{"formula": "PaRhSbH", "sg": "P3m1", "xc": "DFT-r2SCAN", "electron density of states mass [m_e]": 9.0, "effective density of conduction states at 300 K [per cm³]": 6.8e+20, "distance to the next conduction band [eV]": 0.08, "hole mass [m_e]": 1.3, "hole density of states mass [m_e]": 3.3, "effective density of valence states at 300 K [per cm³]": 1.5e+20}
{"formula": "Gd2Ta2O7Cl2", "sg": "C2/m", "xc": "DFT-r2SCAN", "electron density of states mass [m_e]": 4.0, "effective density of conduction states at 300 K [per cm³]": 2e+20, "distance to the next conduction band of its spin [eV]": 0.22, "hole mass [m_e]": 3.5, "hole density of states mass [m_e]": 5.4, "effective density of valence states at 300 K [per cm³]": 3.1e+20}
{"formula": "perovskite SnCdO3", "xc": "DFT-r2SCAN", "electron density of states mass [m_e]": 0.20, "effective density of conduction states at 300 K [per cm³]": 2.2e+18, "distance to the next conduction band [eV]": 3.61, "hole mass [m_e]": 2.6, "hole density of states mass [m_e]": 2.8, "effective density of valence states at 300 K [per cm³]": 1.2e+20}
{"formula": "elpasolite GdNaRb2F6", "xc": "DFT-r2SCAN", "electron density of states mass [m_e]": 33, "effective density of conduction states at 300 K [per cm³]": 4.8e+21, "distance to the next conduction band of its spin [eV]": 0.15, "distance to the conduction bottom of the other spin [eV]": 0.21, "hole mass [m_e]": 25, "hole density of states mass [m_e]": 22}
{"formula": "thallium tin vanadium fluoride TlSn2VF8", "sg": "P-1, No. 2", "xc": "r2SCAN+U", "electron density of states mass [m_e]": 6.9, "effective density of conduction states at 300 K [per cm³]": 4.5e+20, "distance to the next conduction band of its spin [eV]": 0.56, "distance to the conduction bottom of the other spin [eV]": 0.73, "hole mass [m_e]": 5.6, "hole density of states mass [m_e]": 3.9}
{"formula": "InSiS3", "sg": "P-31m, No. 162", "xc": "r2SCAN+rVV10", "electron density of states mass [m_e]": 0.23, "effective density of conduction states at 300 K [per cm³]": 2.8e+18, "distance to the next conduction band [eV]": 0.73, "hole mass [m_e]": 1.3, "hole density of states mass [m_e]": 3.7, "effective density of valence states at 300 K [per cm³]": 1.8e+20}
{"formula": "cesium promethium bismuth selenide Cs3Pm2BiSe6", "sg": "C2/m, No. 12", "xc": "r2SCAN+rVV10", "electron density of states mass [m_e]": 1.3, "effective density of conduction states at 300 K [per cm³]": 3.7e+19, "distance to the next conduction band [eV]": 0.35, "hole mass [m_e]": 1.5, "hole density of states mass [m_e]": 5.2, "effective density of valence states at 300 K [per cm³]": 3e+20}
{"formula": "barium iridium oxide Ba2Ir3O8", "sg": "C2/m, No. 12", "xc": "DFT-r2SCAN", "electron density of states mass [m_e]": 7.3, "effective density of conduction states at 300 K [per cm³]": 4.9e+20, "distance to the next conduction band of its spin [eV]": 0.05, "hole mass [m_e]": 3.1, "hole density of states mass [m_e]": 4.6, "effective density of valence states at 300 K [per cm³]": 2.5e+20}